Calculated properties

Formula; Case; Functional; Remark; E(+1/0) − Ev, m-HfO2 [eV]
Si on Hf's site near the interface of monoclinic HfO2(001) on amorphous SiO2; site 5.8 Å inside monoclinic HfO2, counted from interface 1, coordinated to 7 O; r2SCAN; "one site in one model; a metastable level in HSE06; its depth differs with its charge; the same calculation in HSE06 missed its lab check"; 0.16